## Ba3 Se1 Te2 [Immm]
r2SCAN + SOC results
relaxation-time-normalized electrical conductivity of the undoped crystal at 900 K: 0.00014 ×10¹⁸ per Ω m s

## Nb2 Rh1 Zr2 [I4/mmm]
DFT (r2SCAN) results
energy below which phonons contribute half of the electrical resistivity at 77 K: 16 meV

## Ta5Ge3 [I4/mcm], at 600 K
DFT (r2SCAN) results
remark: metallic, and in good metals electrons carry most of the heat; by r2SCAN, their part is 22 W/(m K) at 300 K; the lattice part leaves out scattering by electrons, so may be too high
a-axis lattice thermal conductivity: 3.6 W/m·K
κL,b: 3.6 W/m·K
c-axis lattice thermal conductivity: 3.4 W/m·K

## Al4 Sc1 Ta2 [I4/mmm], Sc 2p core level, reference: scandium, in space group 194
DFT (r2SCAN) results
core-level binding energy referenced to the Fermi level: 398.77 eV
core-level ΔEb: 0.47 eV
initial-state core-level shift: 0.28 eV
final-state relaxation component of ΔBE: 0.19 eV

## Al1 Fe1 S7 Tb3 [P63]
DFT (r2SCAN) results
mass-specific isochoric heat capacity at 298 K: 0.346 J/(g K)

## SrMg2Pt [Cmcm]
DFT (r2SCAN) results
plasma frequency along the a axis: 4.1 eV
ωp (E ∥ b): 3.5 eV
plasma frequency ωp along c: 5.1 eV

## α-PbO2-type tin dioxide [Pbcn], Sn 3d core level, reference: white tin, in space group 141
DFT (r2SCAN) results
binding energy relative to the valence band maximum: 484.31 eV
core-level ΔEb: -0.59 eV
initial-state core-level shift: -2.40 eV
final-state relaxation component of ΔBE: 1.82 eV

## CoF2 [P42/mnm]
r2SCAN+U results
Co RMS displacement per axis at 0 K: 0.041 angstrom
F RMS displacement per axis at 0 K: 0.063 angstrom

## As2 Ba2 Mg2 O1 [P63/mmc], calculated at 600 K
r2SCAN+rVV10 results
a-axis lattice thermal conductivity: 2.0 W/m·K
κL,b: 2.0 W/m·K
c-axis lattice thermal conductivity: 1.6 W/m·K

## In1 Se2 Y1 [R3m]
r2SCAN+rVV10 results
phonon cutoff frequency: 233 1/cm
ωLO,max at Γ: 232 1/cm
mean vibrational frequency: 109 1/cm
Debye temperature from the first moment of the phonon density of states: 209 K
largest phonon band gap: 0 1/cm
zero-point energy: 20.3 meV/atom

## IrSb [P63/mmc]
PBEsol + SOC results
unscreened plasma frequency: 6.2 eV
root-mean-square Fermi velocity: 0.75 ×10⁶ m/s
spin-summed Fermi-level DOS: 0.50 per eV per atom
electron-phonon coupling parameter λep: 0.95
transport EPC parameter: 0.95
energy below which phonons contribute 50% of the transport coupling constant λtr: 6.8 meV

## Cu2 P2 Th1 [P-3m1]
DFT (r2SCAN) results
average second-order on-site IFC of Th atoms: 177 N/m
average second-order on-site IFC of Cu atoms: 61 N/m
average second-order on-site IFC of P atoms: 151 N/m